crystal & space group & system & functional & remark & result \\
\hline
TaNbCo3Al3 & P4mm & +2% biaxial strain in the (001) plane, other dimensions held & DFT-r2SCAN & doubtful: the average over energy may be far from the value at the Fermi level itself, and can even change the other way & D(E) averaged from about 0.2 eV below to about 0.2 eV above EF 0.833 states/eV per atom \\
Au3 Sr1 & R-3m, No. 166 & - & v2-sregTM & - & D(E) averaged from about 0.2 eV below to about 0.2 eV above EF 0.315 states/eV per atom; ⟨vF⟩ 7.785 10⁵ m/s \\
S1 Se1 Tl4 & C2/m, No. 12 & biaxially strained by -0.8% in the (010) plane & rVV10 & - & D(E) averaged from about 0.2 eV below to about 0.2 eV above EF 0.064 states/eV per atom; strain energy per atom 0.508 meV/atom; direction-averaged in-plane stress σip (positive for tension) -0.322 GPa \\
Al2 Rh1 Ru2 Ti1 & P4mm, No. 99 & - & DFT (LDA) & - & D(E) averaged from about 0.2 eV below to about 0.2 eV above EF 0.343 states/eV per atom \\
Ca3 Ga4 Si2 & C2/m, No. 12 & ε_[100] = +1%, uniaxial & DFT (LDA) & - & D(E) averaged from about 0.2 eV below to about 0.2 eV above EF 0.301 states/eV per atom \\
Mg1 Pt6 Zn1 & Fm-3m, No. 225 & biaxially strained by -1.6% in the (111) plane & DFT-r2SCAN & - & D(E) averaged from about 0.2 eV below to about 0.2 eV above EF 0.841 states/eV per atom; strain energy per atom 10.09 meV/atom; direction-averaged in-plane stress σip (positive for tension) -7.122 GPa \\
Ga2 N1 Ti6 & Fm-3m, No. 225 & - & rSCAN & - & D(E) averaged from about 0.2 eV below to about 0.2 eV above EF 1.259 states/eV per atom \\
Ba1 Ni2 Sn2 Sr1 & Cm, No. 8 & biaxially strained by +0.75% in the (001) plane & DFT-PBEsol & - & D(E) averaged from about 0.2 eV below to about 0.2 eV above EF 0.558 states/eV per atom; strain energy per atom 0.610 meV/atom; direction-averaged in-plane stress σip (positive for tension) 0.540 GPa \\